DFT results

According to HSE06, the complex formed by tin-site niobium and a missing tin atom (Nb<sub>Sn</sub>–v<sub>Sn</sub>) in rutile SnO<sub>2</sub> (space group No. 136) (charge -2, spin 1/2, about C1 symmetry, nucleus: Sn with 6 O at 2.02 to 2.07 Å, 2.06 Å from the atom with the most spin) (remark: the isotropic part lacks core polarization) has a principal ¹¹⁹Sn hyperfine coupling constant of smallest magnitude of 240 MHz, an intermediate-magnitude principal value of the ¹¹⁹Sn hyperfine tensor of 248 MHz and an A(¹¹⁹Sn) principal value (largest in magnitude) of 260 MHz.